compound; space group; functional; atomic volume [Å³ per atom]
rhombohedral Y2GeBr2; R-3m; r²SCAN+D4; 29